DFT results

Task: estimate the ωB97M-V//ωB97X-D3(BJ) result for the gas-phase abstraction SnCl4 + H → SnCl3 + HCl.
Answer: transmission coefficient κ (Eckart tunneling, highest TS, 100 °C) 2.3, transmission coefficient κ (Eckart tunneling, highest TS, 200 °C) 1.7, transmission coefficient κ (Eckart tunneling, highest TS, 300 °C) 1.4 and transmission coefficient κ (Eckart tunneling, highest TS, 400 °C) 1.3

Q: What does r²SCAN give for C at the asymmetric 86° grain boundary (8 -9 1 5)/(4 -3 -1 -15) in hcp Ru (lowest arrangement found, 3.86 solute atoms per nm²) (remark: not checked against measurements; the solute changed the boundary's structure)?
A: The segregation energy from its most stable site in bulk Ru, mean per solute atom (negative if bound) is -1.62 eV.

Q: What does RPBE + dilute-defect thermodynamics give for a Si antisite on the Mo site in tetragonal Mo5Si3 in I4/mcm, tetragonal (site of multiplicity 4 and symmetry -42m) (remark: not checked against measurements)?
A: The effective formation energy at 300 °C in the stoichiometric crystal is 1.58 eV, the effective formation energy at 300 °C with 0.2 at.% excess Mo is 2.59 eV and the effective formation energy at 300 °C with 0.2 at.% excess Si is 0.00 eV.

Task: estimate the PBE0-D3(BJ) result for the gas-phase reaction Ru(PhEt)(cod) → Ru(PhEt) + cod (PhEt: ethylbenzene, cod: 1,5-cyclooctadiene) (remark: not checked against measurements).
Answer: ΔH_diss(298 K) of the bond 360.5 kJ mol⁻¹ and reaction entropy at 298 K and 1 bar 232 J/(mol K)

Task: estimate the HSE result for the N interstitial in m-HfO2 (with the pure elements as reservoirs) (remark: a lower state may be missing; the guest may have taken a host atom's site; not checked against measurements).
Answer: formation energy E_f of the defect with charge -3 for a Fermi level at the top of the valence band 14.53 eV

Q: What does r²SCAN give for a Zn atom (bonded to 4 O; 3.43 Å from the defect) at interstitial H (charge -1; as H on metal; nearest metals In at 1.8 Å, In at 2.0 Å, In at 2.8 Å, In at 3.0 Å and In at 3.4 Å) in amorphous In-Ga-Zn-O (In:Ga:Zn = 3:1:2) (remark: not checked against measurements; a learned potential made the glass; usually not the lowest form at this charge; includes a lasting rearrangement of the glass; without the cell's charged background, about 0.2 eV higher per unit of positive charge; with the core hole its sign may differ)?
A: The initial-state Zn 1s core-level binding energy shift relative to the Zn average in the defect-free film is 0.05 eV and the initial-state chemical shift of the Zn 1s XPS binding energy from the same atom's defect-free value is -0.11 eV.

Q: What does ωB97M-V//ωB97X-D3(BJ) give for dissociative electron ionisation of an isolated BH(OH) molecule giving neutral B(OH), H⁺ and 2 outgoing electrons (remark: not checked against measurements)?
A: The Eth (thermochemical, 0 K) is 15.67 eV.

Task: estimate the r2SCAN-D4//ωB97X-D3(BJ) result for gaseous NMe2Pr (name: N,N-dimethylpropylamine) (remark: this method's mean absolute error is over its lab check's limit).
Answer: VIE 8.01 eV